When the (100) surface of AuAg (space group Pmma) (11.9 Å film) is calculated with r2SCAN+SOC, the workfunction is 4.82 eV.
We ran DFT (PBEsol) on a (110)-oriented Ti3TaNb surface (space group #12) (12.8 Å thick) and found that its workfunction is 3.68 eV.